First-principles data

Task: estimate the SevenNet-0 (machine-learned potential) result for VRhPtZn [I-4m2].
Answer: average volume per atom 14.2 Å³ per atom